compound  space group  system  functional  thermopower S with 1e+18 carriers/cm³ at 600 K [μV/K]  thermopower S with 1e+19 carriers/cm³ at 600 K [μV/K]  thermopower S with 1e+20 carriers/cm³ at 600 K [μV/K]
Bi$_{3}$AsS$_{3}$  #11  conduction electrons  HSE06+SOC  16  -66  -102